Computed values

At the PBEsol ΔSCF on r2SCAN+rVV10 geometries level, an O atom (in C8H11O2Si; bonded to C and Si, and to Hf of the surface; one of 2 alike) of the adsorbed product of the step O-H* + SiPh(OMe)3 → O-SiPh(OMe)2* + MeOH on monoclinic HfO2(-111) hydroxylated to 2.3 bridged and 2.3 terminal OH groups/nm² (surface coverage 0.76 nm⁻²) (remark: its lab check passed, but had no case like this; the product may have lower forms) shows an O 1s binding energy (referenced to the vacuum level of the adsorbate-free surface, calibrated to one measured line) of 537.18 eV and an O 1s relative binding energy (substrate line set to zero) of 1.84 eV. At the r2SCAN ΔSCF on r2SCAN+rVV10 geometries level, an O atom (bonded to C and Si) of intact adsorbed Si(nPr)(OMe)3 on dried a-SiO2 with strained, exposed Si atoms and 1.4 free OH groups per nm² (surface coverage 0.69 nm⁻²) (remark: its lab check passed, but had no case like this; one small patch, and a learned potential made the glass; the surface is metastable, as it has a lower form) shows an O 1s binding energy (referenced to the vacuum level of the adsorbate-free surface, calibrated to one measured line) of 538.45 eV, an O 1s relative binding energy (substrate line set to zero) of 0.28 eV, a ΔBE_initial(O 1s) vs. substrate peak of 0.25 eV and an O 1s core-level shift from the substrate line (final-state part only) of 0.03 eV. At the HSE06 ΔSCF on r2SCAN+rVV10 geometries level, a surface O atom (bonded to Zn and Ga, and to B of the adsorbate; 0.5 Å below the adsorbate-free surface's top heavy atom) beside reacted B2H6 (split into B2H5 (on O) and H (on Ga)) on amorphous InGaZnO4 with 6.9 OH per nm² (coverage 0.86 per nm²) (remark: its lab check passed, but had no case like this; one small patch, and a learned potential made the glass; the surface is metastable, as it has a lower form; other products may be lower) shows an O 1s binding energy (referenced to the vacuum level of the adsorbate-free surface, calibrated to one measured line) of 536.46 eV and an O 1s relative binding energy (substrate line set to zero) of 1.93 eV. At the HSE06 ΔSCF on r2SCAN+rVV10 geometries level, a surface O atom (bonded to H and Al, and to Si of the adsorbate; 0.3 Å below the adsorbate-free surface's top heavy atom) beside intact adsorbed SiH2 on amorphous Al2O3 surface with OH at an areal density of 7.2 nm⁻² (surface coverage 0.90 nm⁻²) (remark: its lab check passed, but had no case like this; one small patch, and a learned potential made the glass; the surface is metastable, as it has a lower form; at best metastable, as a reacted form is lower; a bond of the surface opens) shows an O 1s binding energy (referenced to the vacuum level of the adsorbate-free surface, calibrated to one measured line) of 538.37 eV and an O 1s relative binding energy (substrate line set to zero) of 2.38 eV.